DFT results

With r2SCAN+rVV10, we obtain for C17H21NO (P-1, #2) a volume of 8.0 Å³/atom. Calculations on La6MgSn (P4/mmm) with r2SCAN yield a bulk modulus of 34 GPa. Calculations on Y4ZnPSe2 (P2/m) with r2SCAN yield a plasma frequency of 2.48 eV, a rms Fermi velocity of 3.16 ×10⁵ m/s, a resistivity times mean free path of 28.0 ×10⁻¹⁶ Ω m², a lowest plasma frequency of 2.21 eV, a highest plasma frequency of 2.69 eV and a resistivity times mean free path along best axis of 24.8 ×10⁻¹⁶ Ω m². With r2SCAN with spin–orbit coupling, we obtain for Rb10O3Br4 (I4/mmm, #139) a valence spin splitting of 0.00 meV, a valence spin splitting coefficient α of 0.00 eV Å, a conduction spin splitting of 0.00 meV and a conduction spin splitting coefficient α of 0.00 eV Å. Calculations on FrNbP2O8 (C2/m, #12) with r2SCAN yield a distance to the next valence band of 0.08 eV. With r2SCAN, we obtain for Ta3RuAl2C (Fd-3m) an elastic constant (C11) of 467 GPa, an elastic constant (C12) of 131 GPa and an elastic constant (C44) of 157 GPa. With r2SCAN, we obtain for Ta3URb2O12 (R-3m, #166) a volume of 16.7 Å³/atom. Calculations on TaO(AsO4) (P4/n) with r2SCAN yield an energy above hull of 15 meV/atom, a cohesive energy of 5.79 eV/atom, a density of 6.43 g/cm³ and a formation energy with spin-orbit coupling of -2.208 eV/atom. Calculations on Sr2Pd6P3 (P-62m) with r2SCAN yield a wavelength (dip in reflectance) of 480 nm and a reflectance (dip in reflectance) of 48 %. With r2SCAN, we obtain for Ni2Ti3Zr2 (C2/m, #12) a states at the Fermi level per eV per atom of its element (Zr 4d) of 0.96, a states at the Fermi level per eV per atom of its element (Ti 3d) of 0.91 and a states at the Fermi level per eV per atom of its element (Ni 3d) of 0.40. Calculations on Sr3Ge2O7 (I4/mmm, #139) with GW (G0W0@r2SCAN) yield a calculated band gap of 4.01 eV. Calculations on ZnAgSr2 (Amm2, #38) with r2SCAN yield a volume of 31.6 Å³/atom.